DFT results

clean TiN(100) vs. a-SiO₂ with 4.1 OH/nm², initial uptake of (1-ethyl-1,4-cyclohexadiene)(ethylbenzene)ruthenium after the inhibitor 3-hexyne (100 Pa; a full layer wherever it stays), precursor at 10 Pa; transition-state theory on optB88-vdW//r²SCAN+rVV10 (no better than guessing on published processes) (remark: r2SCAN+rVV10 missed its lab check on sticking probabilities; first steps on ideal surfaces, not a film's selectivity; one patch of a glass that a learned potential made; the limits are for a further step that takes 1 s or no time; the reference surface relaxed to a lower form; the slab has a lower form; this approach missed its lab check on selectivity; uptake on SiO2 is rough; uptake on TiN(100) may be too low); log₁₀ of uptake rate on TiN(100) over SiO₂ (lower limit, 250 °C): -36.6; log₁₀ of uptake rate on TiN(100) over SiO₂ (lower limit, 350 °C): -31.5; upper limit of the base-10 logarithm of the uptake rate on TiN(100) relative to SiO₂ at 250 °C: -32.0; upper limit of the base-10 logarithm of the uptake rate on TiN(100) relative to SiO₂ at 350 °C: -25.7